DFT results

[r²SCAN+rVV10] bare Ru(0001), (cyclopentadienyl)trimethoxohafnium adsorbed on a full inhibitor layer of bis(dimethylamino)dimethylsilane (bound by SiMe2(NMe2)2 → SiC6H17N2* + ½ H2; 1.9 per nm²), 1.57 nm² cell: closest approach of the molecule's O to any inhibitor H atom = 2.47 Å, vertical position of the precursor's Hf atom relative to the topmost non-hydrogen atom of the unperturbed layer, positive above = 1.2 Å, net molecular charge in the adsorbed state (Bader partitioning) = -0.02 e